DFT results

DFT-HSE06 gives Li$_{3}$BiSe$_{4}$ in I4/mmm, no. 139 a computed energy gap of 0.00 eV.

DFT-HSE06 gives HgMg2SeTe2 in C222 a computed energy gap of 1.00 eV.